At the r2SCAN+rVV10 and r2SCAN level, orthorhombic ordered Cd0.25Zn0.75Se (Amm2, #38) (remark: signs depend on the cell's orientation) shows a piezoelectric stress coefficient (e15) of -0.11 C/m², a piezoelectric stress coefficient (e24) of 0.10 C/m², a piezoelectric stress coefficient (e31) of -0.08 C/m², a piezoelectric stress coefficient (e32) of 0.08 C/m² and a piezoelectric stress coefficient (e33) of -0.02 C/m².